Computed values

- Si2Ge3C [Cm]: SevenNet-0 (machine-learned potential) (remark: doubtful: it relaxed to a cell whose proportions differ from the given one's by over 8%) formation energy per atom 0.2 eV/atom
- PdNi6Au3Sn2 intermetallic [P-3m1, no. 164]: SevenNet-0 (machine-learned potential) formation energy per atom -0.1 eV/atom